Task: estimate the r2SCAN ΔSCF on r2SCAN+rVV10 geometries result for a surface Ru atom (bonded to H and 9 Ru; level with the adsorbate-free surface's top heavy atom) beside intact adsorbed SiHMe3 on pristine Ru(0001) (at a coverage of 0.99/nm²) (remark: its lab check passed, but had no case like this; at best metastable, as a reacted form is lower).
Answer: Ru 3d5/2 core-level binding energy relative to E$_{F}$ (calibrated against one experimental peak) 279.68 eV, Ru 3d5/2 core-level shift with respect to the substrate line -0.31 eV, Ru 3d5/2 XPS shift due to initial-state effects, measured from the substrate's own peak -0.26 eV and relaxation contribution to the Ru 3d5/2 chemical shift with respect to the substrate peak -0.05 eV